transition-state theory on HSE06-D3(BJ)//r²SCAN+rVV10 gives the reaction O-[C5H15N2Si]* + Ru(EtCp)2 → O-Ru(EtCp)* + [C5H15N2Si]EtCp (Ru(EtCp)2 = bis(ethylcyclopentadienyl)ruthenium) at a full inhibitor layer of tris(dimethylamino)(methyl)silane (bound by SiMe(NMe2)3 + H* → SiC5H15N2* + C2H7N; 1.4 per nm²), less one molecule per cell, on OH-terminated amorphous SiO₂ (4.1 OH nm⁻²) (cell footprint 1.45 nm², gas pressure set to 10 Pa) (remark: not checked against measurements; from a constrained structure, not a true saddle; one patch of a glass that a learned potential made; the final products' energy is unknown; the slab has a lower form; with estimated vibrations) a common logarithm of the net per-site reaction rate in s⁻¹ at 150 °C, competition from other reactions ignored of -52.9, a common logarithm of the net per-site reaction rate in s⁻¹ at 250 °C, competition from other reactions ignored of -43.0 and a common logarithm of the net per-site reaction rate in s⁻¹ at 350 °C, competition from other reactions ignored of -36.4. transition-state theory on r²SCAN+rVV10 predicts that the reaction MoF6 → MoF5* + F* at a full inhibitor layer of butylphosphonic acid (bound by BuPO3H2 + OH* → PC4H10O3* + H2O; 5.4 per nm²), less one molecule per cell, on OH-terminated amorphous Al₂O₃ (7.2 OH nm⁻²) (cell footprint 1.11 nm², gas pressure set to 10 Pa) (remark: not checked against measurements; a higher saddle may lie on the way; an unconfirmed saddle; one patch of a glass that a learned potential made; the product can fall back, so it assumes a further step that takes 1 s; the reference layer relaxed to a lower form; the slab has a lower form; with estimated vibrations) has a common logarithm of the net per-site reaction rate in s⁻¹ at 250 °C, competition from other reactions ignored of -2.6, a common logarithm of the net per-site reaction rate in s⁻¹ at 400 °C, competition from other reactions ignored of -3.6 and a common logarithm of the net per-site reaction rate in s⁻¹ at 550 °C, competition from other reactions ignored of -5.2. transition-state theory on rev-vdW-DF2//r²SCAN+rVV10 gives the reaction Hf(NMe2)4 → HfC8H24N4(H)* (in which the surface's O-H bond parts, with what it took from the surface in brackets; Hf(NMe2)4 = tetrakis(dimethylamido)hafnium) at a full inhibitor layer of methanethiol (bound by MeSH + OH* → CH3S* + H2O; 3.3 per nm²), less one molecule per cell, on amorphous HfO2 with 6.7 OH per nm² (1.19 nm² cell, gas at 10 Pa) (remark: not checked against measurements; one patch of a glass that a learned potential made; the product can fall back, so it assumes a further step that takes 1 s; with estimated vibrations) a common logarithm of the net per-site reaction rate in s⁻¹ at 150 °C, competition from other reactions ignored of -2.7, a common logarithm of the net per-site reaction rate in s⁻¹ at 250 °C, competition from other reactions ignored of -6.2 and a common logarithm of the net per-site reaction rate in s⁻¹ at 350 °C, competition from other reactions ignored of -8.5. transition-state theory on rev-vdW-DF2//r²SCAN+rVV10 gives the reaction N-H* + Hf(OiPr)4 → N-Hf(OiPr)3* + iPrOH (Hf(OiPr)4 = tetraisopropoxohafnium) at a full inhibitor layer of acetylacetone (enol) (bound by Hacac + NH2* → C5H7O2* + NH3; 3.4 per nm²) on non-crystalline Si₃N₄ with 4.3 surface NH₂ and 4.3 surface NH per square nanometer (cell footprint 1.16 nm², gas pressure set to 10 Pa) (remark: not checked against measurements; crowded by its periodic images; from a constrained structure, not a true saddle; its edge-sharing tetrahedra may be unusually reactive; one patch of a glass that a learned potential made; the final products' energy is unknown; the slab has a lower form; with estimated vibrations) a common logarithm of the net per-site reaction rate in s⁻¹ at 150 °C, competition from other reactions ignored of -59.4, a common logarithm of the net per-site reaction rate in s⁻¹ at 250 °C, competition from other reactions ignored of -49.3 and a common logarithm of the net per-site reaction rate in s⁻¹ at 350 °C, competition from other reactions ignored of -42.3. transition-state theory on r²SCAN+rVV10 predicts that the reaction Ta(NtBu)(NMe2)3 → Ta(NtBu)(NMe2)2* + NMe2* (Ta(NtBu)(NMe2)3 = (tert-butylimido)tris(dimethylamido)tantalum) at a full inhibitor layer of butanethiol (bound by BuSH → C4H9* + S* + ½ H2; 2.7 per nm²), less one molecule per cell, on bare W(110) surface (cell footprint 1.48 nm², gas pressure set to 10 Pa) (remark: not checked against measurements; a higher saddle may lie on the way; the inhibitors move aside, over an unknown barrier; the product can fall back, so it assumes a further step that takes 1 s; with estimated vibrations) has a common logarithm of the net per-site reaction rate in s⁻¹ at 150 °C, competition from other reactions ignored of -5.0, a common logarithm of the net per-site reaction rate in s⁻¹ at 250 °C, competition from other reactions ignored of -7.7 and a common logarithm of the net per-site reaction rate in s⁻¹ at 350 °C, competition from other reactions ignored of -9.5. transition-state theory on r²SCAN+rVV10 gives the reaction Ru(tmm)(CO)3 → Ru(tmm)(CO)2* + CO* (Ru(tmm)(CO)3 = tricarbonyl(trimethylenemethane)ruthenium) at a full inhibitor layer of methanethiol (bound by MeSH → CH3S* + ½ H2; 6.3 per nm²) on bare Ru(0001) (1.57 nm² cell, gas at 10 Pa) (remark: not checked against measurements; a spectator ligand has slipped on or left its metal; from a constrained structure, not a true saddle; the inhibitors move aside, over an unknown barrier; the product can fall back, so it assumes a further step that takes 1 s; the top may be a constrained point on the way into the layer; with estimated vibrations) a common logarithm of the net per-site reaction rate in s⁻¹ at 150 °C, competition from other reactions ignored of -15.7, a common logarithm of the net per-site reaction rate in s⁻¹ at 250 °C, competition from other reactions ignored of -13.1 and a common logarithm of the net per-site reaction rate in s⁻¹ at 350 °C, competition from other reactions ignored of -12.8.